Calculated properties

Calculations on a nearest-neighbor Mn<sub>Ga</sub>–O<sub>N</sub> pair in hexagonal GaN (charge +1, spin 2, about Cs symmetry, nucleus: Ga with 4 N at 1.94 to 1.95 Å, 3.11 Å from the atom with the most spin, mean of 2 alike) with DD-PBE0 on HSE06 geometries yield a C<sub>Q</sub>(⁶⁹Ga) of 4.90 MHz and a Voronoi spin population of the atom of 0.011 electrons. Calculations on a nearest-neighbor Ga<sub>Zr</sub>–Ta<sub>Zr</sub> pair in monoclinic ZrO<sub>2</sub> (charge +1, spin 1/2, about C1 symmetry, nucleus: Ga with 6 O at 1.91 to 2.15 Å, part of the defect, 2.15 Å from the atom with the most spin) with PBEsol on HSE06 geometries (remark: a lower, rearranged state exists) yield a C<sub>Q</sub>(⁶⁹Ga) of 17.9 MHz and a Voronoi spin population of the atom of -0.007 electrons. Calculations on a nearest-neighbor Cl<sub>O</sub>–Mg<sub>Ga</sub> pair in β-Ga<sub>2</sub>O<sub>3</sub> [#12] (charge +1, spin 1/2, on the O site with 3 Ga at a mean 1.91 Å and the Ga site with 6 O at a mean 2.00 Å, about C1 symmetry, nucleus: Ga with 6 O at 1.93 to 2.09 Å, 2.09 Å from the atom with the most spin) with HSE06 yield a C<sub>Q</sub>(⁶⁹Ga) of 17.6 MHz, a quadrupolar asymmetry parameter η<sub>Q</sub> of 0.09, a Voronoi spin population of the atom of -0.006 electrons, a local s-channel spin population (PAW-sphere projection) of -0.003 electrons, a l = 1 component of the spin population in the atom's PAW sphere of -0.005 electrons and a d contribution to the site's PAW-sphere spin magnetisation of -0.001 electrons. With r²SCAN on HSE06 geometries, we obtain for a nearest-neighbor Ga<sub>Hf</sub>–Ga<sub>Hf</sub> pair in ordered Hf<sub>0.5</sub>Zr<sub>0.5</sub>O<sub>2</sub> [#7] (polar orthorhombic phase, Hf and Zr in alternate (001) planes, charge -1, spin 1/2, about C1 symmetry, nucleus: Ga with 6 O at 1.90 to 2.16 Å, part of the defect, 1.9 Å from the atom with the most spin) (remark: this charge is never the stable one) a C<sub>Q</sub>(⁶⁹Ga) of -19.3 MHz and a Voronoi spin population of the atom of -0.010 electrons. Calculations on a nearest-neighbor Ga<sub>In</sub>–F<sub>i</sub> pair in bixbyite In<sub>2</sub>O<sub>3</sub> (charge 0, spin 1/2, on the In site with 6 O at a mean 2.18 Å, about C1 symmetry, nucleus: Ga with 6 O at 1.93 to 2.12 Å, part of the defect, 1.95 Å from the atom with the most spin) with DD-PBE0 on HSE06 geometries yield a C<sub>Q</sub>(⁶⁹Ga) of -20.6 MHz and a Voronoi spin population of the atom of -0.009 electrons. With DD-PBE0 on HSE06 geometries, we obtain for a nearest-neighbor Li<sub>Zn</sub>–Mg<sub>Zn</sub> pair in monoclinic InGaZnO<sub>4</sub> [#10] (Ga and Zn ordered in rows, charge +1, spin 1, about Cs symmetry, nucleus: Ga with 5 O at 1.87 to 2.12 Å, 1.92 Å from the atom with the most spin, mean of 2 alike) a C<sub>Q</sub>(⁶⁹Ga) of 12.9 MHz and a Voronoi spin population of the atom of -0.011 electrons. With r²SCAN on HSE06 geometries, we obtain for a nearest-neighbor Ga<sub>Al</sub>–N<sub>O</sub> pair in theta-Al<sub>2</sub>O<sub>3</sub> (charge 0, spin 1/2, on the Al site with 4 O at a mean 1.77 Å and the O site with 3 Al at a mean 1.79 Å, about C1 symmetry, nucleus: Ga with 3 O at 1.82 to 1.86 Å and 1 N at 1.85 Å, part of the defect, 1.85 Å from the atom with the most spin) a C<sub>Q</sub>(⁶⁹Ga) of 20.9 MHz and a Voronoi spin population of the atom of -0.001 electrons.